Calculated properties

MACE-MPA-0 (machine-learned potential) predicts that PbSrZr2O6 in I-42m has an enthalpy of formation of -2.99 eV per atom.
MACE-MPA-0 (machine-learned potential) gives Al2MgO4 in Imma, No. 74 an enthalpy of formation of -3.08 eV per atom. As measured, Al2MgO4 (Fd-3m) has a formation enthalpy of -2306.2 kJ/mol (298 K).
PBEsol predicts that SnAg2Au3 in C2/m, No. 12 has an enthalpy of formation of -0.06 eV per atom.
optB88-vdW gives ordered ScIn0.5Ga0.5O3 in R32, No. 155 (R32-ordered, unlike-pair fraction 0%) (remark: doubtful: it includes the strain energy of another functional's geometry) an enthalpy of formation of -2.89 eV per atom.
PBEsol predicts that VTi3C2N2 in R3m, No. 160 has an enthalpy of formation of -1.31 eV per atom.
optB88-vdW gives ordered Ta0.5Nb0.5P in Imm2, No. 44 (Imm2-ordered, unlike-pair fraction 17%) (remark: doubtful: it includes the strain energy of another functional's geometry) an enthalpy of formation of -0.95 eV per atom.
PET-OMat-S (machine-learned potential) predicts that CdGeSTe in R3m, No. 160 has an enthalpy of formation of -0.26 eV per atom.
revTPSS predicts that Co2PtNi in Pmmm (remark: doubtful: it includes the strain energy of another functional's geometry) has an enthalpy of formation of -0.03 eV per atom.
PBEsol gives ordered Ta0.5Nb0.5N in P-6, No. 174 an enthalpy of formation of -1.37 eV per atom.
RPBE gives CuPtZr2 in P4/mmm, No. 123 an enthalpy of formation of -0.54 eV per atom.
optB88-vdW gives NbTiSi2 in Immm, No. 71 (remark: doubtful: it includes the strain energy of another functional's geometry) an enthalpy of formation of -0.38 eV per atom.
revPBE predicts that ordered Zr0.25Ti0.75O2 in P-4m2, No. 115 (remark: doubtful: it includes the strain energy of another functional's geometry) has an enthalpy of formation of -2.98 eV per atom.
r2SCAN gives AlLi2PTe in P4/mmm, No. 123 an enthalpy of formation of -0.60 eV per atom.
r²SCAN+SOC gives ScCN in C2/m, No. 12 (remark: doubtful: it includes the strain energy of another functional's geometry) an enthalpy of formation of -0.72 eV per atom.
r2SCAN gives ordered Si3.5Ge1.5C2 in Cm, No. 8 (remark: doubtful: it includes the strain energy of another functional's geometry) an enthalpy of formation of 0.17 eV per atom.
LAK predicts that Be3InPBi2 in P-6m2, No. 187 (remark: doubtful: it includes the strain energy of another functional's geometry) has an enthalpy of formation of 0.25 eV per atom.
MACE-MPA-0 (machine-learned potential) predicts that Al3B3N4P2 in P3m1, No. 156 (remark: doubtful: it includes the strain energy of another functional's geometry) has an enthalpy of formation of -0.17 eV per atom.
r2SCAN gives NbSi3C2Ge2 in P3m1, No. 156 (remark: doubtful: it includes the strain energy of another functional's geometry) an enthalpy of formation of 0.24 eV per atom.
SevenNet-0 (machine-learned potential) predicts that MgSnO3 in R32 has an enthalpy of formation of -2.11 eV per atom.
PBEsol gives Mg3SeTe2 in P3m1, No. 156 an enthalpy of formation of -0.93 eV per atom.
PBEsol gives KHgSb in P63/mmc an enthalpy of formation of -0.36 eV per atom.
SCAN gives SnAgCoMn in F-43m, No. 216 (remark: doubtful) an enthalpy of formation of 0.03 eV per atom.
PET-OMAD-S (machine-learned potential) gives Cd4ZrCaSb4 in P2/m, No. 10 (remark: doubtful: it relaxed to a cell whose proportions differ from the given one's by over 8%) an enthalpy of formation of -0.23 eV per atom.
PBE+D3(BJ) predicts that MgCa in Imma, No. 74 has an enthalpy of formation of -0.01 eV per atom.
optB88-vdW gives Pt3S2Se4 in C2/m, No. 12 (C2/m-ordered, unlike-pair fraction 39%) (remark: doubtful: it includes the strain energy of another functional's geometry) an enthalpy of formation of -0.39 eV per atom.
r²SCAN+rVV10 predicts that low clinoenstatite MgSiO3 has an enthalpy of formation of -3.12 eV per atom. As measured, it has a formation enthalpy of -1548.5 kJ/mol (clinoenstatite, 298 K).
PBE gives SnCd2Se2Te in I4/mmm, No. 139 (remark: doubtful: it includes the strain energy of another functional's geometry) an enthalpy of formation of -0.34 eV per atom.
PBEsol predicts that ordered CuGa0.5Al0.5O2 in P-3m1, No. 164 has an enthalpy of formation of -1.77 eV per atom.
PBE predicts that ordered ReSe0.5Te1.5 in P3m1, No. 156 (remark: doubtful: it includes the strain energy of another functional's geometry) has an enthalpy of formation of 0.25 eV per atom.
PBE predicts that NiCrTe2 in R3m, No. 160 has an enthalpy of formation of 0.05 eV per atom.
PW91 predicts that SnSiO3 in R32, No. 155 (remark: doubtful: it includes the strain energy of another functional's geometry) has an enthalpy of formation of -1.60 eV per atom.
r2SCAN gives Ta2MgO6 in P4_2/mnm, No. 136 (remark: doubtful: it includes the strain energy of another functional's geometry) an enthalpy of formation of -3.13 eV per atom.